Q: What does LAK on r2SCAN geometries give for an H that isn't a hydroxyl's at an O vacancy holding one H (charge 0; with one electron trapped on metals) in amorphous Ga-Zn oxide (Ga:Zn = 1:5) (remark: not checked against measurements; a learned potential made the glass; such forms are almost never the stable ones; some sites may ionize in a larger cell; some sites aren't minima in HSE06)?
A: The ¹H hyperfine Fermi contact term (11-site average) is 52 MHz, the minimum isotropic ¹H hyperfine coupling constant over 11 sites is 5 MHz, the isotropic ¹H HFCC (max. of 11 sites) is 201 MHz and the 1σ scatter of the ¹H Fermi contact coupling over 11 sites is 56 MHz.

Q: What does LAK on r2SCAN geometries give for an H atom (neighbours Zn at 1.61 Å (which has 4 O), In at 1.98 Å (4 O); nearest O at 2.42 and 2.44 Å) with the most spin in its sphere at interstitial H (charge 0; as H on metal; nearest metals Zn at 1.6 Å, In at 2.0 Å, Zn at 2.5 Å, Zn at 2.7 Å and Ga at 3.0 Å) in amorphous InGaZnO4 (remark: a learned potential made the glass; the structure isn't a minimum in HSE06; this form is never the stable one in HSE06)?
A: The isotropic hyperfine coupling a_iso(¹H) is 463 MHz, the ¹H HFCC (smallest-magnitude principal component) is 462 MHz, the ¹H hyperfine coupling tensor principal component (intermediate in magnitude) is 463 MHz and the principal value of A(¹H) with the largest magnitude is 466 MHz.

Q: What does HSE06 on r2SCAN geometries give for an H atom (neighbours Zn at 1.78 Å (which has 4 O), In at 2.18 Å (4 O); nearest O at 2.37 and 2.42 Å) with the most spin in its sphere at an O vacancy holding two H (charge +1; as two H on metals; the missing O was bonded to 3 In and 1 Zn; nearest metals In at 2.0 Å, Zn at 2.1 Å, In at 2.3 Å, In at 2.5 Å and Zn at 3.6 Å) in a-In–Ga–Zn–O with cation ratio In:Ga:Zn = 2:1:2 (remark: a learned potential made the glass; the structure isn't a minimum in HSE06; this form is never the stable one in HSE06)?
A: The isotropic hyperfine coupling a_iso(¹H) is 880 MHz, the ¹H HFCC (smallest-magnitude principal component) is 877 MHz, the ¹H hyperfine coupling tensor principal component (intermediate in magnitude) is 881 MHz and the principal value of A(¹H) with the largest magnitude is 883 MHz.

Task: estimate the LAK on r2SCAN geometries result for an H atom (neighbours Zn at 1.76 Å (which has 3 O), Zn at 1.80 Å (4 O); nearest O at 2.22 and 2.30 Å) with the most spin in its sphere at interstitial H (charge 0; as H on metal; nearest metals Zn at 1.8 Å, Zn at 1.8 Å, Ga at 2.4 Å, Ga at 2.7 Å and Zn at 3.0 Å) in a-In–Ga–Zn–O with cation ratio In:Ga:Zn = 1:3:6 (remark: a learned potential made the glass; the structure isn't a minimum in HSE06; this form is never the stable one in HSE06).
Answer: isotropic hyperfine coupling a_iso(¹H) 818 MHz, ¹H HFCC (smallest-magnitude principal component) 817 MHz, ¹H hyperfine coupling tensor principal component (intermediate in magnitude) 818 MHz and principal value of A(¹H) with the largest magnitude 819 MHz

Q: What does LAK on r2SCAN geometries give for an H atom (neighbours Ga at 1.65 Å (which has 4 O), Ga at 1.79 Å (4 O); nearest O at 2.47 and 2.49 Å) at an O vacancy holding one H (charge 0; as H on metal; the missing O was bonded to 3 Ga; nearest metals Ga at 1.7 Å, Ga at 1.7 Å, Ga at 2.0 Å, Ga at 3.3 Å and Zn at 3.4 Å) in gallium zinc oxide (amorphous, 2 Ga per 1 Zn) (remark: not checked against measurements; a learned potential made the glass; this form is never the stable one in HSE06)?
A: The isotropic hyperfine coupling a_iso(¹H) is 124 MHz, the ¹H HFCC (smallest-magnitude principal component) is 116 MHz, the ¹H hyperfine coupling tensor principal component (intermediate in magnitude) is 119 MHz and the principal value of A(¹H) with the largest magnitude is 137 MHz.

Task: estimate the r2SCAN result for an H that isn't a hydroxyl's at an O vacancy holding one H (charge 0; with one electron trapped on metals) in a-In–Ga–Zn–O with cation ratio In:Ga:Zn = 1:3:2 (remark: not checked against measurements; a learned potential made the glass; such forms are almost never the stable ones; some sites may ionize in a larger cell).
Answer: isotropic ¹H hyperfine coupling (mean over the 6 sites where it's bonded to 1 Ga and 1 Zn) 78 MHz

Task: estimate the r2SCAN result for an H atom (neighbours Zn at 1.77 Å (which has 5 O), In at 2.19 Å (4 O); nearest O at 2.54 and 2.70 Å) at an O vacancy holding one H (charge 0; as H on metal; the missing O was bonded to 1 In, 2 Ga and 1 Zn; nearest metals In at 1.8 Å, Ga at 2.0 Å, Zn at 2.2 Å, Ga at 2.5 Å and Ga at 3.5 Å) in amorphous In-Ga-Zn oxide (In:Ga:Zn = 3:2:1) (remark: not checked against measurements; a learned potential made the glass; it may ionize in a larger cell; this form is never the stable one in HSE06).
Answer: isotropic hyperfine coupling a_iso(¹H) 302 MHz, ¹H HFCC (smallest-magnitude principal component) 298 MHz, ¹H hyperfine coupling tensor principal component (intermediate in magnitude) 299 MHz and principal value of A(¹H) with the largest magnitude 310 MHz

Task: estimate the LAK on r2SCAN geometries result for an H atom (neighbours Ga at 1.55 Å (which has 3 O), Ga at 2.18 Å (3 O); nearest O at 2.46 and 2.74 Å) at an O vacancy holding one H (charge 0; as H on metal; the missing O was bonded to 3 Ga; nearest metals Ga at 1.7 Å, Ga at 1.8 Å, Ga at 2.0 Å, Ga at 3.2 Å and Ga at 3.5 Å) in gallium zinc oxide (amorphous, 5 Ga per 1 Zn) (remark: not checked against measurements; a learned potential made the glass; this form is never the stable one in HSE06).
Answer: isotropic hyperfine coupling a_iso(¹H) 114 MHz, ¹H HFCC (smallest-magnitude principal component) 107 MHz, ¹H hyperfine coupling tensor principal component (intermediate in magnitude) 109 MHz and principal value of A(¹H) with the largest magnitude 125 MHz

Task: estimate the HSE06 on r2SCAN geometries result for an H atom (neighbours Ga at 1.69 Å (which has 4 O), Ga at 1.69 Å (3 O); nearest O at 2.52 and 2.60 Å) at an O vacancy holding one H (charge 0; as H on metal; the missing O was bonded to 3 Ga; nearest metals Ga at 1.7 Å, Ga at 2.0 Å, Ga at 2.2 Å, Ga at 3.0 Å and Ga at 3.4 Å) in Ga2O3 (amorphous) (remark: not checked against measurements; a learned potential made the glass; this form is never the stable one in HSE06).
Answer: isotropic hyperfine coupling a_iso(¹H) 111 MHz, ¹H HFCC (smallest-magnitude principal component) 99.0 MHz, ¹H hyperfine coupling tensor principal component (intermediate in magnitude) 100 MHz and principal value of A(¹H) with the largest magnitude 133 MHz

Task: estimate the r2SCAN result for an H atom (neighbours Zn at 1.67 Å (which has 3 O), Zn at 1.90 Å (4 O); nearest O at 2.24 and 2.54 Å) at interstitial H (charge 0; as H on metal; nearest metals Zn at 1.7 Å, Zn at 1.9 Å, Ga at 3.1 Å, Zn at 3.4 Å and Ga at 3.6 Å) in gallium zinc oxide (amorphous, 1 Ga per 1 Zn) (remark: a learned potential made the glass; the structure isn't a minimum in HSE06; this form is never the stable one in HSE06).
Answer: isotropic hyperfine coupling a_iso(¹H) 694 MHz, ¹H HFCC (smallest-magnitude principal component) 691 MHz, ¹H hyperfine coupling tensor principal component (intermediate in magnitude) 692 MHz and principal value of A(¹H) with the largest magnitude 698 MHz

Q: What does HSE06 on r2SCAN geometries give for an H atom (neighbours Ga at 1.57 Å (which has 3 O); nearest O at 2.49 and 2.64 Å) at an O vacancy holding one H (charge 0; as H on metal; the missing O was bonded to 1 In and 2 Ga; nearest metals In at 2.0 Å, Zn at 2.2 Å, In at 3.1 Å, Ga at 3.2 Å and Ga at 3.2 Å) in a-In–Ga–Zn–O with cation ratio In:Ga:Zn = 2:3:1 (remark: not checked against measurements; a learned potential made the glass; this form is never the stable one in HSE06)?
A: The isotropic hyperfine coupling a_iso(¹H) is 3.9 MHz, the ¹H HFCC (smallest-magnitude principal component) is 3.1 MHz, the ¹H hyperfine coupling tensor principal component (intermediate in magnitude) is 3.3 MHz and the principal value of A(¹H) with the largest magnitude is 5.4 MHz.

Q: What does HSE06 on r2SCAN geometries give for an H atom (neighbours In at 1.87 Å (which has 5 O), In at 2.11 Å (5 O); nearest O at 2.40 and 2.50 Å) at an O vacancy holding one H (charge 0; as H on metal; the missing O was bonded to 4 In; nearest metals In at 2.0 Å, In at 2.2 Å, In at 2.2 Å, In at 2.7 Å and Zn at 3.6 Å) in indium zinc oxide (amorphous, 2 In per 1 Zn) (remark: not checked against measurements; a learned potential made the glass; it may ionize in a larger cell; this form is never the stable one in HSE06)?
A: The isotropic hyperfine coupling a_iso(¹H) is 24.6 MHz, the ¹H HFCC (smallest-magnitude principal component) is 23.7 MHz, the ¹H hyperfine coupling tensor principal component (intermediate in magnitude) is 23.9 MHz and the principal value of A(¹H) with the largest magnitude is 26.2 MHz.

Q: What does r2SCAN give for an H atom (neighbours Ga at 1.68 Å (which has 4 O), Ga at 1.70 Å (4 O); nearest O at 2.47 and 2.52 Å) at an O vacancy holding one H (charge 0; as H on metal; the missing O was bonded to 1 In and 2 Ga; nearest metals Ga at 1.6 Å, Ga at 1.7 Å, In at 2.9 Å, Ga at 3.1 Å and Ga at 3.2 Å) in amorphous In-Ga oxide (In:Ga = 1:2) (remark: not checked against measurements; a learned potential made the glass; this form is never the stable one in HSE06)?
A: The isotropic hyperfine coupling a_iso(¹H) is 9 MHz, the ¹H HFCC (smallest-magnitude principal component) is 8.3 MHz, the ¹H hyperfine coupling tensor principal component (intermediate in magnitude) is 8.4 MHz and the principal value of A(¹H) with the largest magnitude is 10.4 MHz.

Q: What does r2SCAN give for an H atom (neighbours Zn at 1.75 Å (which has 5 O), Ga at 2.13 Å (4 O); nearest O at 2.22 and 2.32 Å) with the most spin in its sphere at interstitial H (charge 0; as H on metal; nearest metals Zn at 1.7 Å, Ga at 2.1 Å, Ga at 2.6 Å, Ga at 2.7 Å and Ga at 3.1 Å) in amorphous In-Ga-Zn oxide (In:Ga:Zn = 1:4:1) (remark: a learned potential made the glass; this form is never the stable one in HSE06)?
A: The isotropic hyperfine coupling a_iso(¹H) is 1007 MHz, the ¹H HFCC (smallest-magnitude principal component) is 1006 MHz, the ¹H hyperfine coupling tensor principal component (intermediate in magnitude) is 1006 MHz and the principal value of A(¹H) with the largest magnitude is 1010 MHz.

Task: estimate the r2SCAN result for an H atom (neighbours Zn at 1.74 Å (which has 4 O), Zn at 1.79 Å (4 O), In at 2.30 Å (6 O); nearest O at 2.24 and 2.36 Å) with the most spin in its sphere at interstitial H (charge 0; as H on metal; nearest metals Zn at 1.7 Å, Zn at 1.8 Å, In at 2.3 Å, In at 2.7 Å and Zn at 3.5 Å) in amorphous In-Zn oxide (In:Zn = 1:2) (remark: a learned potential made the glass; this form is never the stable one in HSE06).
Answer: isotropic hyperfine coupling a_iso(¹H) 767 MHz, ¹H HFCC (smallest-magnitude principal component) 765 MHz, ¹H hyperfine coupling tensor principal component (intermediate in magnitude) 768 MHz and principal value of A(¹H) with the largest magnitude 769 MHz

Task: estimate the HSE06 on r2SCAN geometries result for an H atom (neighbours Zn at 1.69 Å (which has 3 O), Zn at 1.96 Å (4 O); nearest O at 2.34 and 2.52 Å) with the most spin in its sphere at an O vacancy holding two H (charge +1; as two H on metals; the missing O was bonded to 2 In, 1 Ga and 1 Zn; nearest metals In at 2.1 Å, In at 2.1 Å, Ga at 2.3 Å, Zn at 2.8 Å and Ga at 3.3 Å) in amorphous In-Ga-Zn oxide (In:Ga:Zn = 3:1:2) (remark: a learned potential made the glass; this form is never the stable one in HSE06).
Answer: isotropic hyperfine coupling a_iso(¹H) 919 MHz, ¹H HFCC (smallest-magnitude principal component) 917 MHz, ¹H hyperfine coupling tensor principal component (intermediate in magnitude) 918 MHz and principal value of A(¹H) with the largest magnitude 920 MHz